Computed values

When Ir thermal ALD on Ir(111) with Ir(acac)(CO)2 as the precursor and HCOOH as the co-reactant (doses: 10 Pa for 2 s then 100 Pa for 10 s, with 5 s purges, acac: acetylacetonate) is calculated with a mean-field microkinetic model on optB88-vdW//rev-vdW-DF2 (worse than guessing on published processes) (remark: this model missed its lab check; the model has no sink for the precursor's carbon, so any that stays limits growth; no growth of Ir, with solid C favoured; that may be false, as this functional puts deposition too far uphill), the net Ir growth per cycle at 200 °C is 0.071 atoms/nm².